Within optB88-vdW//rev-vdW-DF2, the reaction Mo(C6H6)2* → Mo(cyclo[CCHCHCHCHCH])(C6H6)* + H* on Mo(321) precovered with 10.8 H per nm² (1.67 nm² cell) (remark: the same calculation in rev-vdW-DF2 missed its lab check on clean surfaces' barriers) is found to have a transition-state energy relative to the gas-phase reactant of -2.14 eV. Within RPBE//rev-vdW-DF2, the reaction Ru(EtCp)(dmpd)* → Ru(CH3C(CH2)CHC(CH2)CH2)(EtCp)* + H* on Ru(10-15) precovered with 5.9 CO per nm² (1.69 nm² cell, dmpd: 2,4-dimethylpentadienyl) (remark: any barrier to entering the layer is left out) is found to have a transition-state energy relative to the gas-phase reactant of 0.96 eV.